substrate-free HfO2 film 8 cation layers thick, cut parallel to the (-111) plane of the monoclinic P21/c crystal, with 4 × (O replaced by 2 F) on each face per 44 Å² cell
functional: one-shot HSE06 on r²SCAN+rVV10 orbitals and geometries
remark: not checked against measurements
change in ionisation energy from the bare film (from the bulk band edge, mean of both faces): 2.39 eV

freestanding (101)-oriented Hf0.5Zr0.5O2 thin film 8 cation layers thick, cut from the ferroelectric orthorhombic Pca2_1 phase, polar axis c, Hf and Zr in alternate planes, 1×2 cell, with 3 × (F⁻ added on the positive face and O replaced by F on the negative face) per 74 Å² cell
functional: one-shot HSE06 on r²SCAN+rVV10 orbitals and geometries
remark: not checked against measurements; the bare film is only metastable
change in ionisation energy from the bare film (from the bulk band edge, mean of both faces): 0.78 eV

a free-standing (011) film of 8 cation layers cut from polar orthorhombic (Pca21) ZrO2, polar axis c, with 3 H2O taken up on each face per 38 Å² cell
functional: r²SCAN+rVV10
remark: not checked against measurements; the bare film is only metastable; sensitive to the arrangement of H
change in ionisation energy from the bare film (from the bulk band edge, mean of both faces): 0.51 eV